{"formula": "Ag2CuPS4", "sg": "No. 82", "case": "(100) surface, 11.1 Å thick film", "xc": "HSE03", "calculated bandgap energy [eV]": 2.54}